First-principles data

crystal	symmetry	case	functional	E_vac − E_F [eV]	observed
MoZn₂(101̄1) surface	P6₃/mmc	-	GGA-PBEsol	4.44	-
Mg₁₀N(101̄7) surface	R3̄m	-	r²SCAN	3.61	-
YZrRu(101) surface	Pnma	-	GGA-PBEsol	3.41	-
AgAlSi₂As₂P₂(110) surface	P4̄	-	r²SCAN	5.23	-
DyNiB₄(211) surface	Pbam	spin-restricted	r²SCAN	3.94	-
RbAg₃Au₂(213̄1) surface	P6/mmm	-	r²SCAN	3.43	-
Ca2Rh3Sb	R-3m	(0001) surface	r²SCAN	3.03	-
TiNbRu₂(111) surface	P4/mmm	-	GGA-PBEsol	3.82	-
BaPd₄Sb₃(041) surface	Cmcm	-	r²SCAN	4.02	-
Fe₂CoAl(112) surface	Immm	-	r²SCAN	4.74	-
Sc₃B₃N(0001) surface	R3̄m	-	GGA-PBEsol	4.49	-
ScGe₃(221) surface	Pm3̄m	-	r²SCAN	4.24	-
Sc₂InS₄(310) surface	Fd3̄m	-	r²SCAN	4.11	-
cubic Laves phase ZrV₂(100) surface	-	-	GGA-PBEsol	3.66	-
YB₄(211) surface	P4/mbm	-	r²SCAN	4.28	YB4 (phase not stated): work function 3.45 eV (1890 K, effective work function, approximate, thermionic emission)
LaPd₄Ag(201) surface	Cmmm	-	r²SCAN	3.97	-